DFT results

SevenNet-0 (machine-learned potential) gives Y$_{2}$FeAl$_{4}$Ge$_{2}$ (I4/mmm, tetragonal) (remark: without LO-TO splitting) an ω$_{max}$(Γ) of 326 cm^-1.

EAM (force field) predicts that TiCo$_{2}$Al$_{5}$ (I4/mmm, tetragonal) (remark: doubtful: it relaxed to a cell whose proportions differ from the given one's by over 8%; without LO-TO splitting) has an ω$_{max}$(Γ) of 305 cm^-1.

PET-OMat-S (machine-learned potential) predicts that Sc6ZnTe2 (P-62m) (remark: without LO-TO splitting) has an ω$_{max}$(Γ) of 224 cm^-1.

PBEsol predicts that In5P2Sb3 (Immm) (remark: without LO-TO splitting) has an ω$_{max}$(Γ) of 224 cm^-1.